Calculated properties

At the PBEsol+SOC level, rutile VO2 (space group P42/mnm) (remark: doubtful: it includes the strain energy of another functional's geometry) shows an energy difference ΔE with respect to the fluorite structure of -299.6 meV/atom.
At the DFT-LDA level, anatase HfO2 (space group I41/amd) (remark: doubtful: it includes the strain energy of another functional's geometry) shows an energy difference ΔE with respect to the fluorite structure of 16.02 meV/atom.